Calculated properties

With PBEsol, we obtain for Ti3MoSi3Ge [Pmm2, #25] a formation enthalpy of -0.47 eV per atom.
Calculations on W2Mo2SeSTe6 [Pm, #6] with MACE-MPA-0 (machine-learned potential) (remark: doubtful: it includes the strain energy of another functional's geometry) yield a formation enthalpy of -0.31 eV per atom.
Calculations on WMoS2Te2 [P3m1, #156] with PET-OMat-S (machine-learned potential) (remark: doubtful: it includes the strain energy of another functional's geometry) yield a formation enthalpy of -0.45 eV per atom.
With SevenNet-l3i5+D3(BJ) (machine-learned potential), we obtain for Cd3BeSe2Te2 [P3m1, #156] a formation enthalpy of -0.40 eV per atom.
With r2SCAN, we obtain for PdNi3GeSi3 [Pm] (remark: doubtful: it includes the strain energy of another functional's geometry) a formation enthalpy of -0.41 eV per atom.
Calculations on TiNbRh4Al2 [Pmm2, #25] with LDA (remark: doubtful: it includes the strain energy of another functional's geometry) yield a formation enthalpy of -0.64 eV per atom.
Calculations on CdHg5S6 [Pm] with r2SCAN (remark: doubtful: it includes the strain energy of another functional's geometry) yield a formation enthalpy of -0.32 eV per atom.
With LDA, we obtain for CoNi3Sn4 [R3, #146] (remark: doubtful: it includes the strain energy of another functional's geometry) a formation enthalpy of 0.09 eV per atom.
Calculations on In2NSb [P3m1, #156] with PBEsol yield a formation enthalpy of 0.16 eV per atom.
With r2SCAN, we obtain for CuZnSe2 [R3m, #160] a formation enthalpy of -0.49 eV per atom.
With PBEsol, we obtain for Pb2SnHgTe4 [I4/mmm, #139] a formation enthalpy of -0.25 eV per atom.
With PBE, we obtain for VNCl [Cmmm, #65] a formation enthalpy of -0.59 eV per atom.
Calculations on magnesium tin nitride [P3m1, #156] with PBEsol yield a formation enthalpy of -0.33 eV per atom.
With PBE, we obtain for 3R-MoSSe [R3m] (remark: doubtful: it includes the strain energy of another functional's geometry) a formation enthalpy of -0.76 eV per atom.
Calculations on HfMoO5 [C2, #5] with r2SCAN (remark: doubtful: it includes the strain energy of another functional's geometry) yield a formation enthalpy of -2.81 eV per atom.
Calculations on Ge2TiSnO6 [R3m, #160] with PBE yield a formation enthalpy of -1.72 eV per atom.